First-principles data

Task: estimate the r2SCAN-D4/SMD//B3LYP-D4 with 12 explicit outer waters result for the aqueous-phase ligand exchange [Co(H2O)6]²⁺ + C6H6NO6³⁻ → [Co(C6H6NO6)(H2O)2]⁻ + 4 H2O (ligand, in any protonation state: nitrilotriacetate) (remark: the same calculation in ωB97M-V/SMD missed its lab check; the method's mean absolute error on like measurements is 2.9 log units).
Answer: log K for binding at 25 °C 19.6

Q: What does DLPNO-CCSD(T)/CBS//B3LYP-D4 plus ωB97M-V/SMD solvation with no outer waters give for the aqueous-phase ligand exchange equilibrium [Au(C2H3N3)(H2O)3]³⁺ + C2H3N3 ⇄ [Au(C2H3N3)2(H2O)2]³⁺ + H2O (ligand, in any protonation state: 1,2,4-triazole) (remark: the same calculation in ωB97M-V/SMD missed its lab check; the method's mean absolute error on like measurements is 9.5 log units)?
A: The log K for binding at 25 °C is 14.2.

Q: What does PBE0-D3(BJ)/SMD//B3LYP-D4 with 12 explicit outer waters give for the reaction [Ce(H2O)8]³⁺ + C5HF6O2⁻ ⇌ [Ce(C5HF6O2)(H2O)6]²⁺ + 2 H2O in aqueous solution (ligand, in any protonation state: hexafluoroacetylacetonate) (remark: the same calculation in ωB97M-V/SMD missed its lab check; the method's mean absolute error on like measurements is 3.3 log units)?
A: The log K for binding at 25 °C is 8.4.

Task: estimate the ωB97M-V/SMD//B3LYP-D4 with no outer waters result for [Ir(H2O)6]³⁺(aq) + C2H3O2⁻(aq) ⇌ [Ir(C2H3O2)(H2O)5]²⁺(aq) + H2O (ligand, in any protonation state: acetate) (remark: this method missed its lab check; the method's mean absolute error on like measurements is 9.3 log units).
Answer: log K for binding at 25 °C 16.8 and standard Gibbs free energy of reaction at 25 °C -95.7 kJ/mol

Q: What does PBE0-D3(BJ)/SMD//B3LYP-D4 with 12 explicit outer waters give for the reaction [Mn(C2H3N3)(H2O)5]²⁺ + C2H3N3 ⇌ [Mn(C2H3N3)2(H2O)4]²⁺ + H2O in aqueous solution (ligand, in any protonation state: 1,2,4-triazole) (remark: the same calculation in ωB97M-V/SMD missed its lab check; the method's mean absolute error on like measurements is 3.3 log units)?
A: The log K for binding at 25 °C is -0.2.

Q: What does r2SCAN-D4/SMD//B3LYP-D4 with 12 explicit outer waters give for [Ce(H2O)8]³⁺(aq) + NO2⁻(aq) ⇌ [Ce(NO2)(H2O)7]²⁺(aq) + H2O (ligand, in any protonation state: nitrite) (remark: the same calculation in ωB97M-V/SMD missed its lab check; the method's mean absolute error on like measurements is 2.9 log units; Ce's f orbital was held fixed, which can move it by several kJ/mol)?
A: The log K for binding at 25 °C is 4.8.

Task: estimate the ωB97M-V/SMD//B3LYP-D4 with 12 explicit outer waters result for the reaction [Pb(C3H4N2)(H2O)3]²⁺ + C3H4N2 ⇌ [Pb(C3H4N2)2(H2O)2]²⁺ + H2O in aqueous solution (ligand, in any protonation state: imidazole) (remark: this method missed its lab check; the method's mean absolute error on like measurements is 2.5 log units).
Answer: log K for binding at 25 °C 0.5 and standard Gibbs free energy of reaction at 25 °C -2.6 kJ/mol